DFT results

Task: estimate the HSE06+D3(BJ) result for ZrPt₃S₈ (P3̄m1).
Answer: lowest optical phonon frequency at Γ (imaginary shown as negative) -105.3 cm-1